DFT results

amorphous In-Ga-Zn oxide (In:Ga:Zn = 3:1:2), O atom (neighbours Zn at 1.91 Å (which has 4 O), Zn at 1.92 Å (4 O), In at 2.07 Å (5 O)), defect-free, quenched sample 5, 1 eV broadening, energy scale calibrated to ZnO's measured peak by LAK with a full core hole on r2SCAN geometries (remark: not checked against measurements; a learned potential made the glass) => O K-edge absorption cross section at the 1st of 2 peaks 1.05 Mb, absolute height of the 2nd of 2 peaks in the oxygen K-edge absorption spectrum 0.55 Mb
non-crystalline In-Ga oxide of metal composition In:Ga = 1:2, O atom (neighbours Ga at 1.87 Å (which has 5 O), Ga at 2.06 Å (5 O), In at 2.24 Å (5 O), In at 2.51 Å (6 O)), sample 5, generated by quenching, no defect introduced, smeared by 1 eV, energy axis anchored to the peak position measured for ZnO by r2SCAN with a full core hole (remark: not checked against measurements; a learned potential made the glass) => O K-edge absorption cross section at the 1st of 3 peaks 0.91 Mb, absolute height of the 2nd of 3 peaks in the oxygen K-edge absorption spectrum 1.25 Mb, oxygen K-edge X-ray absorption cross section at peak 3 of 3 0.94 Mb
a-InGaZnO (In:Ga:Zn = 2:3:1), O atom (neighbours Ga at 1.86 Å (which has 4 O), Zn at 2.15 Å (5 O), In at 2.19 Å (5 O), In at 2.23 Å (6 O); 3.33 Å from the defect) at an O vacancy (charge 0; the missing O was bonded to 2 In and 2 Ga; nearest metals Ga at 1.7 Å, In at 1.9 Å, Ga at 2.6 Å, In at 2.7 Å and Ga at 3.6 Å), convolved with a 1 eV broadening function, energies calibrated on the observed peak of ZnO by r2SCAN with a full core hole (remark: not checked against measurements; a learned potential made the glass) => O K-edge absorption cross section at the 1st of 4 peaks 0.96 Mb, absolute height of the 2nd of 4 peaks in the oxygen K-edge absorption spectrum 0.94 Mb, oxygen K-edge X-ray absorption cross section at peak 3 of 4 0.62 Mb, σ$_{peak}$ (O K-edge, peak 4 of 4) 0.41 Mb
non-crystalline In-Zn oxide of metal composition In:Zn = 1:2, O atom (neighbours Zn at 1.84 Å (which has 3 O), Zn at 1.89 Å (4 O), In at 2.02 Å (5 O); 3.56 Å from the defect) at an O vacancy (charge 0; the missing O was bonded to 1 In and 3 Zn; nearest metals Zn at 1.7 Å, In at 2.4 Å, Zn at 2.4 Å, Zn at 2.7 Å and Zn at 3.0 Å), convolved with a 1 eV broadening function, energies calibrated on the observed peak of ZnO by LAK with a full core hole on r2SCAN geometries (remark: not checked against measurements; a learned potential made the glass) => O K-edge absorption cross section at the 1st of 3 peaks 0.65 Mb, absolute height of the 2nd of 3 peaks in the oxygen K-edge absorption spectrum 1.03 Mb, oxygen K-edge X-ray absorption cross section at peak 3 of 3 0.53 Mb
melt-quenched amorphous InGaZnO$_4$ (quench rate 3 K/ps), O atom (neighbours Ga at 1.77 Å (which has 3 O), Zn at 1.96 Å (4 O), In at 2.19 Å (5 O); 3.48 Å from the defect) at an O vacancy (charge +2; the missing O was bonded to 1 Ga and 2 Zn; nearest metals Zn at 2.2 Å, Ga at 2.7 Å, Zn at 2.8 Å, Zn at 3.0 Å and Ga at 3.5 Å), convolved with a 1 eV broadening function, energies calibrated on the observed peak of ZnO by r2SCAN with a full core hole (remark: not checked against measurements; a learned potential made the glass; includes a lasting rearrangement of the glass) => O K-edge absorption cross section at the 1st of 5 peaks 1.08 Mb, absolute height of the 2nd of 5 peaks in the oxygen K-edge absorption spectrum 0.66 Mb, oxygen K-edge X-ray absorption cross section at peak 3 of 5 0.74 Mb, σ$_{peak}$ (O K-edge, peak 4 of 5) 0.75 Mb, σ$_{peak}$ (O K-edge, peak 5 of 5) 0.45 Mb
a-InGaZnO (In:Ga:Zn = 5:1:6), O atom (neighbours Zn at 2.00 Å (which has 4 O), Zn at 2.03 Å (4 O), In at 2.18 Å (6 O), In at 2.40 Å (6 O)), sample 6, generated by quenching, no defect introduced, smeared by 1 eV, energy axis anchored to the peak position measured for ZnO by r2SCAN with half a core hole (remark: not checked against measurements; a learned potential made the glass) => O K-edge absorption cross section at the 1st of 3 peaks 1.30 Mb, absolute height of the 2nd of 3 peaks in the oxygen K-edge absorption spectrum 0.97 Mb, oxygen K-edge X-ray absorption cross section at peak 3 of 3 0.41 Mb
non-crystalline Ga-Zn oxide of metal composition Ga:Zn = 2:1, O atom (neighbours Ga at 1.81 Å (which has 4 O), Ga at 1.83 Å (4 O), Zn at 2.04 Å (5 O)), sample 7, generated by quenching, no defect introduced, smeared by 1 eV, energy axis anchored to the peak position measured for ZnO by LAK with a full core hole on r2SCAN geometries (remark: not checked against measurements; a learned potential made the glass) => O K-edge absorption cross section at the 1st of 3 peaks 0.97 Mb, absolute height of the 2nd of 3 peaks in the oxygen K-edge absorption spectrum 0.92 Mb, oxygen K-edge X-ray absorption cross section at peak 3 of 3 0.37 Mb
amorphous In-Ga-Zn oxide (In:Ga:Zn = 3:2:1), O atom (neighbours Ga at 1.88 Å (which has 4 O), Ga at 1.93 Å (4 O), In at 2.13 Å (6 O); 1.45 Å from the defect) at an O vacancy (charge +2; the missing O was bonded to 1 In and 2 Ga; nearest metals Ga at 1.7 Å, In at 2.3 Å, Ga at 2.9 Å, Ga at 3.0 Å and In at 3.5 Å), 1 eV broadening, energy scale calibrated to ZnO's measured peak by r2SCAN with half a core hole (remark: not checked against measurements; a learned potential made the glass) => O K-edge absorption cross section at the 1st of 2 peaks 1.21 Mb, absolute height of the 2nd of 2 peaks in the oxygen K-edge absorption spectrum 1.04 Mb
amorphous In-Ga-Zn oxide (In:Ga:Zn = 1:4:1), O atom (of a hydroxyl; neighbours Zn at 1.90 Å (which has 4 O), Zn at 1.95 Å (4 O), Ga at 2.26 Å (5 O); H at 1.005 Å; 1.01 Å from the defect) at interstitial H (charge +1; as a hydroxyl; nearest metals Ga at 2.3 Å, Zn at 2.4 Å, Zn at 2.4 Å, Ga at 2.7 Å and Ga at 3.0 Å), 1 eV broadening, energy scale calibrated to ZnO's measured peak by r2SCAN with a full core hole (remark: not checked against measurements; a learned potential made the glass) => O K-edge absorption cross section at the 1st of 4 peaks 0.93 Mb, absolute height of the 2nd of 4 peaks in the oxygen K-edge absorption spectrum 1.18 Mb, oxygen K-edge X-ray absorption cross section at peak 3 of 4 1.34 Mb, σ$_{peak}$ (O K-edge, peak 4 of 4) 0.48 Mb
non-crystalline Ga-Zn oxide of metal composition Ga:Zn = 5:1, O atom (neighbours Ga at 1.80 Å (which has 4 O), Ga at 1.83 Å (5 O), Zn at 2.07 Å (4 O)), sample 4, generated by quenching, no defect introduced, smeared by 1 eV, energy axis anchored to the peak position measured for ZnO by r2SCAN with half a core hole (remark: not checked against measurements; a learned potential made the glass) => O K-edge absorption cross section at the 1st of 5 peaks 0.92 Mb, absolute height of the 2nd of 5 peaks in the oxygen K-edge absorption spectrum 0.94 Mb, oxygen K-edge X-ray absorption cross section at peak 3 of 5 1.01 Mb, σ$_{peak}$ (O K-edge, peak 4 of 5) 0.97 Mb, σ$_{peak}$ (O K-edge, peak 5 of 5) 0.51 Mb
amorphous In-Ga-Zn oxide (In:Ga:Zn = 2:1:3), O atom (neighbours Ga at 1.79 Å (which has 4 O), In at 2.13 Å (5 O), In at 2.17 Å (4 O); 2.68 Å from the defect) at an O vacancy (charge 0; the missing O was bonded to 1 In, 2 Ga and 1 Zn; nearest metals Ga at 1.5 Å, In at 1.9 Å, Zn at 2.0 Å, Ga at 2.4 Å and In at 3.2 Å), 1 eV broadening, energy scale calibrated to ZnO's measured peak by r2SCAN with half a core hole (remark: not checked against measurements; a learned potential made the glass) => O K-edge absorption cross section at the 1st of 4 peaks 0.91 Mb, absolute height of the 2nd of 4 peaks in the oxygen K-edge absorption spectrum 0.78 Mb, oxygen K-edge X-ray absorption cross section at peak 3 of 4 1.04 Mb, σ$_{peak}$ (O K-edge, peak 4 of 4) 0.65 Mb
amorphous In-Zn oxide (In:Zn = 1:1), O atom (neighbours Zn at 1.98 Å (which has 4 O), Zn at 2.10 Å (4 O), In at 2.20 Å (6 O), In at 2.31 Å (5 O)), defect-free, quenched sample 5, 1 eV broadening, energy scale calibrated to ZnO's measured peak by r2SCAN with half a core hole (remark: not checked against measurements; a learned potential made the glass) => O K-edge absorption cross section at the 1st of 3 peaks 1.15 Mb, absolute height of the 2nd of 3 peaks in the oxygen K-edge absorption spectrum 0.93 Mb, oxygen K-edge X-ray absorption cross section at peak 3 of 3 0.46 Mb